When MoCl4 adsorbed on the H-precovered (7.3 nm⁻²), Si-terminated (112) surface of tetragonal MoSi2 (1.24 nm² cell) is calculated with r2SCAN+rVV10//rev-vdW-DF2 (remark: the same calculation in rev-vdW-DF2 missed its lab check on clean surfaces; it may split as it lands), the adsorption energy penalty vs. the clean surface (positive = weaker binding) is 0.60 eV. When gaseous TiCl4(OH2) (name: aquatetrachlorotitanium) is calculated with G0W0@ωB97X-D3(BJ)//ωB97X-D3(BJ) (remark: not checked against measurements), the EB of occupied level 1 (numbered from the HOMO, degenerate levels grouped) is 11.3 eV, the EB of occupied level 2 (numbered from the HOMO, degenerate levels grouped) is 11.7 eV, the EB of occupied level 3 (numbered from the HOMO, degenerate levels grouped) is 11.9 eV, the EB of occupied level 4 (numbered from the HOMO, degenerate levels grouped) is 12.4 eV, the EB of occupied level 5 (numbered from the HOMO, degenerate levels grouped) is 12.5 eV and the EB of occupied level 6 (numbered from the HOMO, degenerate levels grouped) is 12.8 eV. When the V_Ga defect at the pure-edge Lomer dislocation with Ga core in gallium phosphide [F-43m] (Burgers vector 1/2⟨110⟩, line along ⟨110⟩, glide plane (001), core structure: 5/7 ring, one defect per 15.4 Å of line) is calculated with r2SCAN meta-GGA (remark: this method missed its lab check in Si; may be much too strong, as the cell's other dislocations add to the shear; includes the potential of a charged line, which depends on the cell; the crystal between the cell's cores is strongly sheared; a neighbour fills the vacancy at the core or in the bulk), the dislocation binding energy with the Fermi level at the middle of the band gap, positive if attractive, defect charge -2 in the bulk and +1 at the dislocation core is 2.23 eV, the binding energy to the dislocation in charge state +1 (positive = attractive) is 3.04 eV, the binding energy to the dislocation in charge state -1 (positive = attractive) is 0.97 eV, the binding energy to the dislocation in charge state -2 (positive = attractive) is 0.78 eV and the binding energy to the dislocation in charge state -3 (positive = attractive) is 0.49 eV. When H2O2-mediated oxidation of the SiGe model compound Ge(SiH3)2(OH)–H at the Ge–H bond in water (3 further explicit waters, etchant at 1 mol/L, multistep oxidation) is calculated with PBE0-D3(BJ)/SMD//B3LYP-D4 (remark: this method missed its lab check; ωB97M-V's barriers for Ge and SiGe are far above those from measured etch rates), the Gibbs free energy of activation ΔG‡ at 25 °C for the greatest climb from the reactants or any previously reached minimum is 142.4 kJ/mol and the lg(k/s⁻¹) per bond from Eyring theory at 25 °C and c(etchant) = 1 mol/L is -12.2. We ran r2SCAN+rVV10 on a single Ru atom adsorbed on Au(111) at a biaxial strain of −3% (remark: not checked against measurements) and found that its minimum activation energy for surface diffusion by hopping is 0.106 eV. When gaseous MoBr(CO)2 (name: bromodicarbonylmolybdenum) is calculated with binary-encounter-Bethe (BEB) theory on G0W0 levels//ωB97X-D3(BJ) (remark: not checked against measurements; a ground state's spin is unsure), the electron-impact TICS at 70 eV is 15.9 Å², the electron-impact TICS at 100 eV is 15.5 Å², the electron-impact TICS at 200 eV is 12.4 Å², the electron-impact TICS at 500 eV is 7.36 Å² and the electron-impact TICS at 1000 eV is 4.49 Å². We ran harmonic transition-state theory on RPBE//rev-vdW-DF2 on the bond-breaking step RuCl4* → RuCl3* + chlorine adatom on ruthenium (0001) with a preadsorbed C2H5 density of 4.9 nm⁻² (1.02 nm² surface supercell) (remark: the layer rearranges into a higher form than its reference, and a lower one may exist; the layer has a lower arrangement that the search missed; the barrier may be too high, as the path starts above the reactants' lowest state; the search may have missed a lower arrangement of the layer; may be too fast, as any rise to the separated fragments isn't counted) and found that its lg(k_fwd/s⁻¹) at 200 °C is 2.4, its lg(k_fwd/s⁻¹) at 300 °C is 4.2 and its lg(k_fwd/s⁻¹) at 400 °C is 5.5. When magnesium-site rhenium in magnesium oxide (net spin 1 μB at charge +4 and 2 μB at charge +3) is calculated with r2SCAN meta-GGA (remark: an unsure charge correction; the carrier changes its orbital on the way; one charge would lose its carrier to a band; such barriers missed their lab check, and real ones can be far lower), the classical hole-capture energy barrier from the crossing of the configuration-coordinate curves, initial charge +3 is 0.41 eV and the Marcus hole-capture barrier, q = +3 is 0.40 eV. We ran HSE06-D3(BJ)//r2SCAN+rVV10 with a ωB97M-V cluster correction on the reaction O-SiH2Me* + H2O → O-SiHMe(OH)* + H2 (co-reactant's ligand exchange; following O-H* + SiH3Me → O-SiH2Me* + H2; the grafted Si is bonded to one O of the surface) on α-cristobalite SiO2(101) slab with 4.9 single Si–OH groups per square nanometer of surface (1.63 nm² cell) (remark: r2SCAN+rVV10 missed its lab check on barriers) and found that its Ea (from the adsorbed state) is 1.52 eV, its energy of the transition state with respect to the infinitely separated reactants is 0.86 eV and its transition-state energy relative to the adsorbed products is 2.31 eV. When oxygen-site arsenic in alpha-alumina (net spin 0 μB at charge +1 and 1 μB at charge 0) is calculated with HISS (remark: a lower electronic state was found; other motions may carry the capture; one vibration describes it poorly; such barriers missed their lab check, and real ones can be far lower), the Marcus hole-capture barrier, q = 0 is 0.51 eV. When the recoil ejection of AlF from the surface of initially clean Al(111) surface with F at a coverage of 3.6 × 10¹⁴ cm⁻² (kick along the outward normal to the group AlF as a whole, which has 3 Al-Al and 2 Al-F bonds to the surface and whose Al lies 1.57 Å below the highest atom, 0.83 nm² cell at 0 K, one trajectory after a recoil of 5.645 eV) is calculated with r2SCAN molecular dynamics, the kinetic energy of the AlF centre-of-mass motion normal to the surface after 12.34 fs is 4.51 eV, the kinetic energy of the AlF centre-of-mass motion normal to the surface after 24.54 fs is 2.82 eV, the kinetic energy of the AlF centre-of-mass motion normal to the surface after 40.47 fs is 1.40 eV, the kinetic energy of the AlF centre-of-mass motion normal to the surface after 69.89 fs is 0.41 eV, the kinetic energy of the AlF centre-of-mass motion normal to the surface after 112.39 fs is 0.23 eV and the kinetic energy of the AlF centre-of-mass motion normal to the surface after 167.96 fs is 0.19 eV. When the reaction Cl(g) + H* → HCl(g) (abstraction by a radical) at a surface Ge atom on Ge(110) surface covered with adsorbed hydrogen (1.36 nm² cell) is calculated with rev-vdW-DF2//r2SCAN+rVV10 (remark: r2SCAN+rVV10 missed its lab check on barriers; no saddle was found), the Ea,overall incl. desorption (largest energy increase from any state to a later one) is 0.22 eV.